Calculated properties

Compound, Space group, System, Method, CBM effective mass [mₑ]
Ba3ZrTi2O9, Pmm2, at 3 GPa, DFT-PBE, 0.69